Calculated properties

According to rev-vdW-DF2, Ga substituting for Pb (site 1 of 2) in MgPb4Se5 (C2/m) (1 in 12) (remark: doubtful) has a net spin moment of the cell of 0.401 μB and a largest spin moment on one atom of 0.089 μB. At the vdW-DF-cx level, Ti4MoWCr6 (I4/mmm) (remark: doubtful: it includes the strain energy of another functional's geometry) shows an energy of mixing from Ti2WCr3 and Ti2MoCr3 in the P4/mmm structure of -8.983 meV/atom.